{"formula": "ordered Zr0.5Ti0.5Pb", "sg": "Pmma, orthorhombic", "xc": "PET-MAD-S 1.6 (machine-learned potential)", "remark": "doubtful", "enthalpy of formation [eV atom⁻¹]": -0.07}
{"formula": "Si4Ge3C", "sg": "Cm", "xc": "DFT (PBEsol)", "enthalpy of formation [eV atom⁻¹]": 0.23}
{"formula": "In2GaAl3P3N3", "sg": "Cm, monoclinic", "xc": "SevenNet-0 (machine-learned potential)", "enthalpy of formation [eV atom⁻¹]": -0.41}
{"formula": "Zr2Te3Se", "case": "sheet", "xc": "MACE-MPA-0 (machine-learned potential)", "enthalpy of formation [eV atom⁻¹]": -1.02}
{"formula": "Ga4Te3SSe2", "sg": "P1, triclinic", "xc": "DFT (PBE)", "enthalpy of formation [eV atom⁻¹]": -0.47}
{"formula": "Ti5Ni2PdSi8 (titanium nickel palladium silicide)", "sg": "Pm, monoclinic", "xc": "DFT (PBE)", "enthalpy of formation [eV atom⁻¹]": -0.53}
{"formula": "ordered InP0.5As0.5", "sg": "Cm, monoclinic", "xc": "DFT (PBEsol)", "remark": "doubtful: it includes the strain energy of another functional's geometry", "enthalpy of formation [eV atom⁻¹]": -0.20}
{"formula": "GePb2SiC3Sn", "sg": "Pmm2, orthorhombic", "xc": "DFT (PBEsol)", "enthalpy of formation [eV atom⁻¹]": 0.89}
{"formula": "W2NbReS8 (tungsten niobium rhenium sulfide)", "case": "atomically thin sheet", "xc": "DFT (PBE)", "remark": "doubtful: it includes the strain energy of another functional's geometry", "enthalpy of formation [eV atom⁻¹]": -0.84}
{"formula": "SnPtS4", "sg": "Imma", "xc": "SCAN", "remark": "doubtful: it includes the strain energy of another functional's geometry", "enthalpy of formation [eV atom⁻¹]": -0.51}
{"formula": "ScInGaN3 (scandium indium gallium nitride)", "sg": "Cm, monoclinic", "xc": "MACE-MPA-0 (machine-learned potential)", "enthalpy of formation [eV atom⁻¹]": -0.69}
{"formula": "ZrTiSi4", "sg": "Amm2", "xc": "DFT (PBEsol)", "enthalpy of formation [eV atom⁻¹]": -0.71}